Compound & Space group & Case & Theory & Remark & Ionization potential [eV] & lab value \\
\hline
triclinic LiBeBO3(010) & P-1 & film 7.9 angstroms in thickness & PBEsol & - & 6.11 & - \\
Ga6Te3Se2S & - & sheet & r2SCAN & doubtful & 5.71 & - \\
KCuS2 & Cmcm & (100) surface, 5.4 Å film & PBEsol+D3(BJ) & - & 4.34 & - \\
3C-SiC(110) & - & 9.2 Å thick hydrogen-passivated film & PBE0@PBE & - & 6.09 & - \\
corundum-type In2O3 & R-3c & (0001) surface, 9.7 Å film & PBEsol+D3(BJ) & - & 6.59 & In2O3 (Ia-3): ionisation energy = 8.15 eV \\
wurtzite GaN & P63mc & (10-10) surface, 5.6 Å film & RPBE+D3 & - & 5.54 & GaN (P63mc): ionisation energy = 7.5 eV (p-type; sum of electron affinity and band gap) \\
AgBiS2 & R-3m & (11-20) surface, 8.3 Å film & PBEsol+D3(BJ) & - & 5.22 & - \\
monoclinic Te5Se(100) & P2 & film 5.8 angstroms in thickness & PBE+D3 & - & 5.31 & - \\